Computed values

With optB86b-vdW on r2SCAN geometries, we obtain for Os_{i} diffusion in tantalum monocarbide (TaC) [Fm-3m, cubic] (remark: not checked against measurements) a migration barrier (in all three dimensions) of 1.25 eV and a solution energy at the highest saddle (against bulk Os) of 11.37 eV.
With LAK on r2SCAN geometries, we obtain for an O atom (bonded to 1 In and 3 Zn at 1.91 to 2.32 Å) in amorphous In-Zn oxide (In:Zn = 1:3) (defect-free, quenched sample 7) (remark: such values missed their lab check; a learned potential made the glass) a quadrupole coupling C_Q of ¹⁷O of -3.46 MHz.
With r2SCAN+rVV10//rev-vdW-DF2, we obtain for Al(CH3CH(CH2)CH3)3 adsorbed on Al/Sc-terminated Al3Sc(111) precovered with 3.4 N(CH3)2 per nm² (supercell area of 2.03 nm²) (remark: the same calculation in rev-vdW-DF2 missed its lab check on clean surfaces; it binds differently on the clean surface) a change in adsorption energy from the clean surface (positive if weaker) of 1.11 eV.
Calculations on an ordered monolayer of the silanetriol C4H12O3Si (O-H* + R-Si(OH)3 → O-Si(OH)2R* + H2O, R = butyl) on hydroxyl-covered m-ZrO2(-111) bearing 4.5 bridging OH/nm² with r2SCAN+rVV10 on rev-vdW-DF2 geometries (remark: this kind of calculation missed its lab check; the silanes aren't cross-linked; at one density or more, includes a rearrangement of the surface; at one density or more, protons moved, so the layer isn't quite the equation's product) yield a packing density with the lowest energy per molecule (out of 2.25 and 4.51) of 2.25 molecules/nm².